DFT results

| Crystal | Case | Functional | Remark | Energy relative to AcBbA BcCaB stacking [meV per unit cell] | Interlayer spacing between the facing atomic planes [Å] |
|---|---|---|---|---|---|
| bilayer of α-In2Se3-type In2S3 (fourfold side down) on α-In2Se3-type In2S3 (fourfold side up) in AcBbA AbBcA stacking | with +4% biaxial strain applied, stacking notation starts at the bottom, capitals mark anions | r2SCAN+rVV10 | not checked against measurements | 115.22 | 3.853 |